Crystal  Space group  Case  Theory  Atomic volume [Å3/atom]
MgB2SeS3  #8  biaxially strained by +1.5% in the (100) plane  HSE06  18.7